PBEsol+D3 gives the (010) surface of CdHg2Te3 in Cc (20.7 Å film) a VBM depth below vacuum of 4.99 eV.
GAM gives the (101) surface plane of tetragonal Tl₂SeBr₆ in I4/m, no. 87 (5.9 Å thick film) a VBM depth below vacuum of 6.53 eV.
HISS predicts that Bi substituting for Se in a sheet of Sn2S3Se (1 in 6) (remark: doubtful) has a VBM depth below vacuum of 6.67 eV.
r2SCAN+D3(BJ)-ATM predicts that a two-dimensional crystal of monoclinic SnSSe in C2/m, no. 12 (layer number N = 1) has a VBM depth below vacuum of 6.49 eV.
HISS+SOC gives the (010) surface plane of orthorhombic AlIn₄P₂Sb₃ in Imm2, no. 44 (6.6 Å thick film) a VBM depth below vacuum of 4.99 eV.
r2SCAN+D4 predicts that the (100) surface of Cd2ZnTe3 in C2 (13.5 Å film) has a VBM depth below vacuum of 5.50 eV.
rSCAN predicts that the (010) surface plane of orthorhombic ordered Sn₀.₇₅Ge₀.₂₅O₂ in Immm, no. 71 (9.9 Å thick film) has a VBM depth below vacuum of 7.53 eV.
r2SCAN+rVV10 gives the (010) surface plane of orthorhombic Pb₂CaTe₃ in Immm, no. 71 (6.4 Å thick film) a VBM depth below vacuum of 4.66 eV.